Computed values

* AuIn₂(111)/monolayer α-In₂Se₃ (octahedral In down) junction: r²SCAN+rVV10 work of separation without relaxation 0.606 J/m2, equilibrium interlayer distance deq 2.523 Å, contact work function 4.233 eV, change in E_vac after adding the 2D layer -0.401 eV
* HfSiO₄(101) [I4₁/amd]/Rh(100) [Fm-3m]: r²SCAN+rVV10 (remark: an idealized interface; this method failed its lab check) inverse areal capacitance of the interface with ions free to relax 0.5 m²/F, excess equivalent oxide thickness Δteq with ions relaxed in the field 0.2 Å
* MnPt(001) [P4/mmm]/ThSe(100) [Fm-3m]: r²SCAN+rVV10 work of separation per unit area 3.47 J/m2, minimum distance across the interface d_min 2.93 Å, contact potential difference Φ(MnPt) − Φ(ThSe) 2.57 eV
* substitutional Al on the Si site at the Mo(110)/4H-SiC(0001) interface, 1.22×10¹⁴ per cm²: r²SCAN (remark: the reference site may not be converged; a lone dopant may differ; an idealized interface; this method failed its lab check on Si and Ge) ΔE_seg from 4H-SiC -1.01 eV
* Ga contact on AlGaAs₂(110): r²SCAN specific interface energy γi 0.68 J/m2
* In₀.₅Al₀.₅As/In₀.₅Ga₀.₅As(001) heterojunction with an interfacial Cu interstitial, 1.44×10¹⁴ per cm²: HSE E_seg (relative to bulk In₀.₅Ga₀.₅As) 0.10 eV, E_seg (relative to bulk In₀.₅Al₀.₅As) -0.01 eV, impurity energy difference (In₀.₅Al₀.₅As bulk minus In₀.₅Ga₀.₅As bulk) 0.11 eV
* ThGe(100) [Fm-3m]/FeP₂(001) [Pnnm]: r²SCAN+rVV10 minimum distance across the interface d_min 2.38 Å, interface dipole (ID) -1.09 eV
* AlGaAs₂(001) [P-4m2] [zincblende (100)]/HfO₂(001) [P4₂/nmc]: r²SCAN+rVV10 work of separation per unit area 0.50 J/m2, minimum distance across the interface d_min 1.97 Å, interface dipole (ID) 0.57 eV